DFT results

crystal, space group, system, theory, remark, result, measured
CdGa6N2P5, C2, far pair, PET-OMat-S (machine-learned potential), -, pairwise interaction energy ΔE_int (positive = repulsive) -0.081 eV, -
Cu3In2, "P-3m1, No. 164", -, LDA, doubtful: it includes the strain energy of another functional's geometry, E_f 0.01 eV/atom, -
Ga3Al2P4Sb, R3m, "(11-20) surface, 5.9 Å film", HSE06, -, calculated smallest valence-to-conduction band gap at the same k-point 0.746 eV, -
Ca2MgCu2, "P-3m1, No. 164", "neutral N in an interstitial position, calculated in a cell of 30 atoms", HSE12, -, "near-Fermi-level density of states (DOS, window half-width ≈ 0.4 eV) 0.436 states/eV per atom", -
GaAl3P4, "Amm2, No. 38", "neutral P vacancy (next to 4 Al), calculated in a cell of 32 atoms", r2SCAN, -, average outward displacement of the defect's nearest neighbors -0.155 Å; largest displacement of a host atom 0.339 Å, -
BiIO4, "Pca2_1, No. 29", -, OFR2, -, calculated maximum bandgap in the neighbourhood of the Fermi energy 2.417 eV; calculated electronic gap between occupied and empty levels 2.417 eV, "optical gap = 3.13 eV (orthorhombic, powder, indirect, Tauc plot, UV-vis diffuse reflectance)"
RbLi2SbBr6, "R-3, No. 148", "Cd substituting for Sb, 1-in-4 replacement", AM05, -, energy of substitution 0.54 eV, -
plumbous oxide (PbO), "P4/nmm, No. 129", "Re substituting for Pb, 1-in-16 replacement", rVV10, doubtful, net μ_spin per cell 2.852 Bohr magnetons; maximum local spin moment 1.065 Bohr magnetons, -
ScPd14Ag, "P4/mmm, No. 123", "neutral O in an interstitial position, calculated in a cell of 32 atoms", PBEsol, -, "near-Fermi-level density of states (DOS, window half-width ≈ 0.4 eV) 1.159 states/eV per atom", -
CrB4, Immm, "N substituting for B, 1 in 24", r2SCAN, -, a 2.886 Å; b-axis length 4.698 Å; c lattice constant 5.432 Å; average distance from the dopant site to its 4 nearest neighbors 1.840 Å; lattice volume change on a per-atom basis 0.047 %, -
Sr2AuN (11-20) surface, "R3m, No. 160", 5.7 Å thick film, r2SCAN, -, EA 2.31 eV, -
YScAsSe, "R3m, No. 160", "neutral Sc vacancy, calculated in a cell of 28 atoms", LDA, -, "near-Fermi-level density of states (DOS, window half-width ≈ 0.4 eV) 0.436 states/eV per atom", -
Fe12Co3Ni, Pm-3m, -, LDA, -, net spin moment 2.12 μB/atom, -
Rb2NiBr4Cl2 (101) surface, "I4/mmm, No. 139", 17.3 Å thick film, PBEsol+DMFT, -, largest lasting magnetic moment of any d shell in the paramagnetic regime 0.050 Bohr magnetons; maximum equal-time d-shell moment 1.135 Bohr magnetons, -
Ca5Au4Ge, "P4/mmm, No. 123", -, SOGGA, -, "near-Fermi-level density of states (DOS, window half-width ≈ 0.2 eV) 0.574 states/eV per atom", -
Li2PdBr6, "P-31m, No. 162", "neutral Br vacancy, 27-atom cell, μ_i = μ_i(pure element)", HSE06+D3(BJ), doubtful: it includes the strain energy of another functional's geometry, formation enthalpy 1.20 eV, -